Simulation summary

[LDA] NiSi₂P₃, (010) film, about 11 Å thick, orientation given in the ordered crystal's axes, with antimony in place of the outermost phosphorus: average DOS within approximately ±0.2 eV of the Fermi level = 0.432 states/eV per atom
[PBE] rock-salt BaTe in Fm-3m, (110) surface, 9.8 Å film: E_vac − E_VBM = 3.64 eV [measured: BaTe (cubic, Fm-3m): ionisation energy 4.8 eV (298 K, photoelectric threshold)]
[LDA] rhombohedral Sn₂SeO₃ in R-3m, no. 166, As substituting for Se (As_Se), 1 of 4 replaced (remark: doubtful: it includes the strain energy of another functional's geometry): substitution energy E_sub = 2.25 eV
[PBEsol] Hf₃SeS₅, sheet: E_f = -1.55 eV atom⁻¹